Task: estimate the r²SCAN+rVV10//rev-vdW-DF2 result for MoF5 adsorbed on Si-terminated Mo3Si(110) precovered with 8.9 Si per nm² (1.35 nm² cell) (remark: the same calculation in rev-vdW-DF2 missed its lab check on clean surfaces).
Answer: chemisorption or physisorption energy (negative if bound) -2.41 eV

Q: What does optB88-vdW//rev-vdW-DF2 give for MoOCl4 adsorbed on Mo(321) precovered with 5.4 Al per nm² (1.11 nm² cell) (remark: the same calculation in rev-vdW-DF2 missed its lab check on clean surfaces; an adsorbed state may be short-lived; it may split as it lands)?
A: The chemisorption or physisorption energy (negative if bound) is -5.19 eV and the change in adsorbate binding energy from the clean surface (positive = weakened, negative = strengthened) is 1.60 eV.

Q: What does rev-vdW-DF2 give for Ir(MeCp)(chd) adsorbed on Ir(100) (chd: 1,3-cyclohexadiene) (remark: this method missed its lab check; an adsorbate's ring lies on the surface, and has nearly left its metal)?
A: The chemisorption or physisorption energy (negative if bound) is -4.62 eV and the formation energy with Ir(s), CH4(g) and H2(g) as reference states is 8.96 eV.

Q: What does rev-vdW-DF2 give for Ni(acac)2 adsorbed on Ni/Si-terminated NiSi(111) precovered with 2.6 H per nm² (1.54 nm² cell, acac: acetylacetonate) (remark: this method missed its lab check on clean surfaces)?
A: The chemisorption or physisorption energy (negative if bound) is -2.48 eV.

Q: What does optB88-vdW//rev-vdW-DF2 give for BH2Cl(ads) on Rh(100) (remark: the same calculation in rev-vdW-DF2 missed its lab check; some starts fell apart, so it may be short-lived)?
A: The chemisorption or physisorption energy (negative if bound) is -2.07 eV and the reaction energy to form it from the gases BH3, HCl and H2 is -3.02 eV.

Q: What does HSE06-D3//r²SCAN+rVV10 give for N2O/GaAs(110), clean surface (intact molecule, surface coverage 0.74 nm^-2) (remark: the same calculation in r2SCAN+rVV10 missed its lab check; at best metastable, as a reacted form is lower in r2SCAN+rVV10)?
A: The E_slab+ads − E_slab − E_ads,free is -0.33 eV.

Task: estimate the HSE06-D3//r²SCAN+rVV10 result for ZrCp(NMe2)3 adsorbed on GaN(0001), with OH on three in four of the top Ga atoms and H2O on the rest (intact molecule, surface coverage 0.95 nm^-2) (remark: not checked against measurements; the slab has an unscreened polarization field; the surface is metastable, as it has a lower form).
Answer: E_slab+ads − E_slab − E_ads,free -0.87 eV

Task: estimate the r²SCAN+rVV10 result for NH2 adsorbed on bare tetragonal SrTiO3(001), TiO2-ended (coverage 0.83 per nm², intact) (remark: not checked against measurements; the real surface's reconstruction is left out).
Answer: E_slab+ads − E_slab − E_ads,free -1.20 eV